Ga2AlInO6 (R3) by GGA-PBE => energy of mixing ΔE_mix (reference states: GaAlO3 and GaInO3, both in space group R3c) 18.53 meV atom⁻¹